{"formula": "Ta3Nb3Pt2", "sg": "Pmm2, #25", "xc": "r2SCAN meta-GGA", "unit-cell edge length a [Å]": 5.131, "cell parameter along the b axis [Å]": 5.202, "lattice parameter c [Å]": 5.171, "ρ [g/cm^3]": 14.58, "⟨dNN⟩ [Å]": 2.645}